DFT results

We ran r²SCAN+rVV10 on Sn5SbTe4 in I4/m and found that its current spin polarisation (positive for majority spin) is 0.00 %, its square root of the Fermi-surface average of v_F² is 6.96 10⁵ m/s, its smallest principal plasma frequency is 3.64 eV, its resistivity × mean free path (ρλ) is 25.0 10⁻¹⁶ Ω m², its resistivity–mean free path product along the most favorable axis is 19.7 10⁻¹⁶ Ω m² and its product of bulk resistivity and mean free path along the least favourable axis is 28.8 10⁻¹⁶ Ω m².
When Sc7Ge2Te2 in Imm2 is calculated with r²SCAN+rVV10, the ρ is 4.86 g cm⁻³, the decomposition energy ΔEd (compound minus competing phases) is 41 meV atom⁻¹, the cohesive energy Ec is 4.81 eV/atom and the N(EF) is 0.57 per eV per atom.
We ran DFT-r2SCAN on Ta5N6 in P6_3/mcm, #193 and found that its formation energy is -1.3 eV/atom.
When the (101) surface of P4O7S in P-1 is calculated with r²SCAN+rVV10, the γ_surf is 0.1 J/m².
When CuMg7O8 in P4/mmm, #123 is calculated with Meep, on r²SCAN+U with the gap of HSE06, the WGP extinction ratio at 193 nm is 1.2 dB and the wire-grid transmittance T at λ = 193 nm is 89 %.
When Sc3P2Te in Immm, #71 is calculated with DFT-r2SCAN, the median-to-maximum ratio of the plasma frequencies along the three principal axes is 0.95, the planar-surface αs is 62 %, the luminous transmittance in daylight (10 nm film) is 43 %, the Q_LSP (−ε′/ε″) at 633 nm is 0.00, the 633 nm reflectivity is 33 % and the reflectance difference between polarizations at 633 nm is 3 points.
We ran AMSET without the carriers' screening of phonons (r²SCAN's bands fitted to HSE06's, with spin-orbit coupling) on Mg4TiN4 in P-1, #2 and found that its polar optical phonon (POP) fraction of intrinsic hole scattering at 900 K is 89 %, its AMSET peak σS² along the most favorable axis divided by σS² along the least favorable axis at equal p-type doping and 900 K is 1.4, its AMSET best-axis power factor S²σ at optimal hole doping at 900 K is 3.7 μW/(cm K²), its electrical conductivity σ computed with AMSET for 10¹⁹ cm⁻³ hole doping at 900 K is 1 S/cm and its hole mobility at p = 10¹⁹ cm⁻³ and 900 K (AMSET) is 1 cm2/V·s.
We ran Boltzmann equation in r²SCAN+rVV10 on wurtzite LiCl and found that its average relative linewidth ⟨Γ/ω⟩ at room temperature from the r2SCAN phonon Boltzmann equation is 2.27 %.
When a (10-13)-oriented GeSiTe3 surface in P-31m, #162 is calculated with r²SCAN+rVV10, the γ_surf is 0.3 J/m².
When Fe3GaGe2 in P6/mmm, #191 is calculated with DFT-r2SCAN, the formation energy is -0.1 eV/atom.
We ran DFT-r2SCAN on the (211) surface of Cs2SnBr6 in Fm-3m and found that its γ_surf is 0.1 J/m².
We ran r²SCAN+rVV10 on Co2Ge in Pnma, #62 and found that its atomic volume is 11 Å³/atom.
When Ba3Ag2S4 in C2/m, #12 is calculated with r²SCAN+rVV10, the atomic volume is 26 Å³/atom.
We ran DFT-r2SCAN on ScAgGe in P-62m, #189 and found that its shear modulus is 60 GPa and its E is 150 GPa.
We ran r²SCAN+rVV10 on NbSbAs2O8 in Pc, #7 (spin-restricted) and found that its calculated electronic band gap is 2.8 eV.
We ran QSGW with the vertex on RbKP3 in Fmmm, #69 and found that its quasiparticle band gap from QSGW including vertex corrections is 2.11 eV and its minimum direct band gap from QSGW with vertex corrections is 2.11 eV.
When SrTi2As2O in P4/mmm, #123 is calculated with DFT-PBEsol, the bulk modulus B is 85 GPa.
We ran r²SCANh on K2Sb4O11 in C2/m, #12 and found that its magnetization M is 0.0 μ_B/atom.
We ran Boltzmann equation in r²SCAN on Nd2PbO in P4/nmm, #129 and found that its Wigner coherence term as a fraction of the total lattice thermal conductivity at room temperature (r2SCAN, Boltzmann transport) is 0.99 % and its average relative linewidth ⟨Γ/ω⟩ at room temperature from the r2SCAN phonon Boltzmann equation is 0.59 %.
When Ti4ZnBi2 in I4/mcm, #140 is calculated with DFT-PBEsol, the bulk modulus B is 92 GPa.
We ran Boltzmann equation in r²SCAN+rVV10 on Sr4TiN4 in P-1, #2 and found that its Wigner coherence term as a fraction of the total lattice thermal conductivity at room temperature (r2SCAN, Boltzmann transport) is 12.28 %, its r2SCAN Boltzmann-transport lattice thermal conductivity anisotropy (highest/lowest direction) at room temperature is 1.23, its 300 K lattice thermal conductivity (LTC) in the lowest-κ direction from r2SCAN Boltzmann transport calculations is 2.60 W m-1 K-1, its average relative linewidth ⟨Γ/ω⟩ at room temperature from the r2SCAN phonon Boltzmann equation is 2.73 % and its mean κ_lat at room temperature obtained by solving the phonon Boltzmann equation with r2SCAN force constants is 2.87 W m-1 K-1.
We ran DFT-r2SCAN on a (011)-oriented Magnéli phase V4O7 surface and found that its γ_surf is 1.1 J/m².
When Cs2Ti5O11 in C2/m, #12 is calculated with r²SCANh, the calculated electronic band gap is 4.2 eV.
We ran DFT-r2SCAN on Zn2VN3 in Cmc2_1, #36 and found that its lattice thermal conductivity κL in the c direction at room temperature from the phonon BTE with the r2SCAN functional is 28.62 W m-1 K-1.